Calculated properties

Sr2Ni3Sn2 (space group Pmma) by DFT (r2SCAN) => average volume per atom 22.6 Å³/atom
Mg2Au2Al (space group P4/mbm) by DFT (r2SCAN) => plasma energy 7.11 eV, rms Fermi velocity ⟨v_F²⟩^(1/2) 10.7 ×10⁵ m/s, electrical resistivity times electron MFP 11.0 ×10⁻¹⁶ Ω m², lowest Drude plasma frequency 6.97 eV, maximum plasma frequency 7.40 eV, figure of merit ρλ along the optimal transport axis 9.96 ×10⁻¹⁶ Ω m²
Y8As3NSe4 (space group R-3m) by DFT (r2SCAN) => plasma energy 3.41 eV, rms Fermi velocity ⟨v_F²⟩^(1/2) 5.74 ×10⁵ m/s, electrical resistivity times electron MFP 25.6 ×10⁻¹⁶ Ω m², lowest Drude plasma frequency 3.09 eV, maximum plasma frequency 3.56 eV, figure of merit ρλ along the optimal transport axis 23.7 ×10⁻¹⁶ Ω m²
CdFeCr4S8 (space group F-43m) by DFT (r2SCAN) => saturation magnetisation μ_0M_s 0.36 T